Simulation summary

compound  case  method  remark  mean ICOHP for H-Ir pairs where the added H binds to 2 Ir [eV]  mean ICOBI per H–Ir bond, added H with 2 Ir neighbours
initially bare Ir(100), after adsorbing 20.4 H per nm²  1.18 nm² cell  r2SCAN+rVV10  from a provisional projection  -2.20  0.31